tantalum niobium selenide TaNb2Se5 [C222_1, #20]
functional: r2SCAN+rVV10
density: 7.46 g/cm³
energy above competing phases: 1 meV/atom
cohesive energy: 5.43 eV/atom
states at Fermi level: 0.45 per eV per atom

CaHgPoTe [Pmmm, #47]
functional: r2SCAN+rVV10
density: 7.65 g/cm³
energy above competing phases: 150 meV/atom
cohesive energy: 2.81 eV/atom
states at Fermi level: 0.35 per eV per atom

SrCaNi2O4 [I4/mmm], (103) surface
functional: r2SCAN
surface energy: 1.02 J/m²

Cr2Cu5Ga3 intermetallic [P2_1/m, #11]
functional: r2SCAN
volume: 12.8 Å³ per atom

Al3CO2 [P3, #143]
functional: r2SCAN+rVV10
volume: 10.4 Å³ per atom

manganese boride Mn2B5 [P6_3/mmc, #194], (21-30) face, NSP calculation
functional: r2SCAN
surface energy: 3.29 J/m²

Ba2TiNbO6 [I41/amd]
functional: r2SCAN
volume: 13.3 Å³ per atom

manganese zirconium fluoride MnZrF8 [Cmmm, #65]
functional: r2SCAN
volume: 12.2 Å³ per atom

Li2CoMn7Fe2W4O24 [P1]
functional: r2SCAN+U
calculated band gap: 1.89 eV

MgHg3Te4 [P-43m]
functional: r2SCAN+rVV10
formation energy: -0.36 eV per atom

ordered ZnSe0.5S0.5 [Pna2_1, #33], light: 405, lifetime: 1, gap: HSE06, bands: semilocal
functional: a photovoltaic cell's simulation (drift-diffusion, with HSE06's gap and AMSET on r2SCAN's bands)
cell efficiency under the laser at 405 nm: 64.9 %
open-circuit voltage under the laser at 405 nm: 2.34 V
short-circuit current per watt under the laser at 405 nm: 311 mA/W
fill factor under the laser at 405 nm: 89 %

Ag2S [Cmcm], (102) surface
functional: r2SCAN
surface energy: 0.30 J/m²

Sn2Se3 [Pnma]
functional: r2SCAN+rVV10
shear modulus: 15 GPa
Young's modulus: 39 GPa

barium zinc platinum telluride BaZnPtTe3 [P2/m, #10]
functional: r2SCAN
magnetic moment: 0.00 μB per atom

tungsten sulfide W3S7 [P1, #1]
functional: r2SCAN+rVV10
formation energy: -0.82 eV per atom

Ni8Sn intermetallic [I4/mmm, #139]
functional: r2SCAN
formation energy: -0.01 eV per atom

MnNiAl [I4mm]
functional: r2SCAN
shear modulus: 61 GPa
Young's modulus: 158 GPa

copper titanium osmium oxide Cu3Ti2Os2O12 [Pn-3, #201]
functional: r2SCAN+U
volume: 10.5 Å³ per atom

zincite (ZnO), NSP calculation
functional: r2SCAN+rVV10
formation energy: -1.67 eV per atom
experiment: ZnO (wurtzite, P63mc): formation enthalpy -1.816 eV/atom (298.15 K)

Cr3GeC [Cmcm, #63]
functional: PBEsol
formation energy: -0.13 eV per atom

Li12Hf5Ni2Cu25 [Amm2]
functional: r2SCAN
volume: 14.7 Å³ per atom

palladium gallium selenide PdGa2Se4 [C2/m, #12]
functional: r2SCAN+rVV10
density: 5.51 g/cm³
energy above competing phases: 29 meV/atom
cohesive energy: 3.62 eV/atom

BiInO3 [Pnma]
functional: HSE06
calculated band gap: 3.69 eV

Co3Ni intermetallic [I4/mmm, #139]
functional: r2SCAN
shear modulus: 101 GPa
Young's modulus: 263 GPa

CrB-type YCo
functional: r2SCAN
formation energy: -0.10 eV per atom

cesium iron oxide CsFeO2 [Pnma, #62], (101) face
functional: r2SCAN+U
ionization energy: 2.98 eV

nickel iridium oxide NiIr2O5 [Cm, #8]
functional: r2SCAN+U
formation energy: -1.05 eV per atom

Ag2Hg2GeO5 [P-4, #81]
functional: r2SCAN+rVV10
density: 8.48 g/cm³
energy above competing phases: 73 meV/atom
cohesive energy: 3.35 eV/atom
states at Fermi level: 0.13 per eV per atom

NiCoSe4 [Pca21]
functional: r2SCAN
density: 6.81 g/cm³
energy above competing phases: 14 meV/atom
cohesive energy: 3.57 eV/atom
states at Fermi level: 0.21 per eV per atom

Cr2SiO4 [I-42m]
functional: r2SCAN+U
largest atomic moment: 3.01 μB
magnetisation: 0.00 T
lead of parallel spins over the best other order: -126 meV per magnetic atom

Ru3S5F2 [Pca2_1, #29]
functional: r2SCAN+rVV10
density: 5.70 g/cm³
energy above competing phases: 42 meV/atom
cohesive energy: 4.72 eV/atom
states at Fermi level: 0.18 per eV per atom

Li2RuNbO6 [R3], (10-11) surface
functional: r2SCAN
surface energy: 1.32 J/m²